Computed values

[optB88-vdW//rev-vdW-DF2] CH3OH* → CH3O* + H* on Mo(110) precovered with 7.1 F/nm², slab area 1.12 × 10⁻¹⁴ cm² per cell (remark: not checked against measurements): reaction energy (each species adsorbed separately) = -1.07 eV
[optB88-vdW//r2SCAN+rVV10] clean (0001) surface of ruthenium, reaction AlCl3 → AlCl2* + Cl*, 1.01 nm² of surface per supercell (remark: not checked against measurements): reaction energy (from the separated reactants to the adsorbed products) = -2.46 eV